Calculated properties

When indium monotelluride (Fm-3m, #225) (r2SCAN structure) is calculated with PBEsol + Boltzmann transport with a constant relaxation time (remark: the same calculation in r2SCAN missed its lab check on Hall coefficients for a constant mean free path; without dispersion, so weakly bound layers or chains may lie too far apart), the ordinary low-field Hall coefficient R<sub>H</sub> at 295 K (negative for electrons) is -3.48 ×10⁻¹⁰ m³/C.